hexagonal LaPt₂Zn₃ (space group P6/mmm) was studied in r²SCAN, where its volume-normalized absorption cross section of a small nanosphere in water (400–700 nm) equals 26 μm²/μm³ and its volume-normalized absorption cross section of a small nanosphere in water (700–1350 nm) equals 4.3 μm²/μm³.
MoHS (space group P21/m) was studied in r²SCAN+rVV10, where its plasma energy equals 3.05 eV, its root mean square (RMS) electron velocity on the Fermi surface equals 4.09 ×10⁵ m/s, its resistivity–mean free path product (ρλ) equals 24.0 ×10⁻¹⁶ Ω m², its ωp,min equals 0.93 eV, its largest principal plasma frequency equals 4.11 eV and its ρ × λ (best axis) equals 13.9 ×10⁻¹⁶ Ω m².
orthorhombic CsBeAsO₄ (space group Pna2₁) was studied in r²SCAN + SOC, where its SOC-induced valence-band spin splitting equals 0.00 meV and its spin splitting of the conduction band equals 0.00 meV.
tetragonal HfCo₂Ir (space group P4/mmm) was studied in r²SCAN, where its bare intraband plasma frequency ħω_p equals 3.39 eV, its smallest principal Drude plasma energy ħω_p equals 1.84 eV, its lowest plasmon energy ħω_pl equals 16.36 eV, its solar absorptance at zero transmittance equals 43 %, its luminous transmittance T_lum for a 10 nm thin film equals 13 % and its width of the hyperbolic region equals 0.00 eV.
W3MoTe2Se6 (space group P3m1) was studied in r²SCAN+rVV10, where its tungsten 5d occupation number per atom equals 5.1, its W 5d-band center vs. VBM (occupied states) equals -3.08 eV, its molybdenum 4d occupation number per atom equals 5.2, its Mo 4d-band center vs. VBM (occupied states) equals -3.29 eV, its tellurium 5s occupation number per atom equals 1.8 and its Te 5s-band center vs. VBM (occupied states) equals -11.36 eV.
Within r²SCAN+rVV10, triclinic Li₂Mg[B₆O₇(OH)₆]₂·2H₂O (space group P1̄) is found to have an average volume of lithium atoms by Bader partitioning of 3.3 Å³, an average volume of magnesium atoms by Bader partitioning of 4.7 Å³, an average volume of hydrogen atoms by Bader partitioning of 1.8 Å³, an average volume of boron atoms by Bader partitioning of 1.4 Å³ and an average volume of oxygen atoms by Bader partitioning of 15.7 Å³.
ZnTeI (space group C2/m) was studied in r²SCAN+rVV10 shifted to the HSE06 gap, where its refractive index n (λ → ∞) equals 2.51, its electronic contribution to the dielectric constant equals 6.28, its 589 nm refractive index equals 2.73, its Δn (long-wavelength limit) equals 0.434, its double refraction for 589 nm light equals 0.597 and its threshold energy for direct absorption of 1 per micrometer equals 2.69 eV.
Within r²SCAN, cubic CrAl₃ (space group Pm3̄m) is found to have a volume-normalized absorption cross section of a small nanosphere in water (400–700 nm) of 12 μm²/μm³ and a volume-normalized absorption cross section of a small nanosphere in water (700–1350 nm) of 4.9 μm²/μm³.